DFT results

At the optB88-vdW level, a Nb3 Pd2(101) slab (I4/mmm) (5.5 Å film) shows a work function of 4.51 eV.

At the DFT-r2SCAN level, the (101) surface of Zr4NbGa3 (I4/mcm) (4.7 Å film) shows a work function of 3.54 eV.

According to DFT-PBEsol, an Al3 Fe3 Mn2(010) slab (Immm) (5.9 Å film) (remark: doubtful) has a work function of 4.95 eV.

According to DFT (LDA), a (0001) surface slab of Co3 Ge2 Zn2 (about 13 Å thick (on the ordered crystal's own axes), with Ag for the outermost Zn) has a work function of 3.94 eV.

At the DFT-PBEsol level, a (001) film of HfIn2 (about 13 Å thick, with Ga for the outermost In) shows a work function of 3.98 eV.

According to DFT-HSE06, a (100) surface slab of Ag1 Au1 Sc1 (about 9 Å thick) has a work function of 3.88 eV.

According to DFT-r2SCAN, a (110) surface slab of Cu1 Ni1 Y1 (about 9 Å thick (on the ordered crystal's own axes), with Au for the outermost Cu) has a work function of 3.64 eV.

According to DFT-r2SCAN, a neutral Mo-on-Ta antisite defect (site 2 of 2) in a sheet of Mo3 S10 Ta2 (30-atom cell) has a work function of 6.04 eV.